1. monolayer HfS2 supported by a polar CuBiP2S6 monolayer, √3×√3 on 1×1 cells, rotated by 30°, the polar layer strained to fit, as the polar layer's dipole switches from away from HfS2 to toward it: HSE06-D3(BJ) on r²SCAN+rVV10 geometries (remark: not checked against measurements; probably too large, from the D3 term) change in energy -2.96 meV/Å²
2. monolayer PtS2 supported by a polar CuBiP2S6 monolayer, √3×√3 on 1×1 cells, rotated by 30°, the polar layer strained to fit, as the polar layer's dipole switches from away from PtS2 to toward it: rev-vdW-DF2 (remark: not checked against measurements) change in energy -1.15 meV/Å², change in the electrostatic potential step (vacuum above minus below) 0.591 V, change in the mean electrostatic potential at PtS2's atoms relative to the polar layer's 0.336 V
3. GaSe/Ga2Se3 heterobilayer with polar α-In2Se3-type Ga2Se3, 1×1 on 1×1 cells, the polar layer strained to fit, as the polar layer's dipole switches from away from GaSe to toward it: rev-vdW-DF2 (remark: not checked against measurements; sensitive to the choice of valence shells) change in energy 1.07 meV/Å²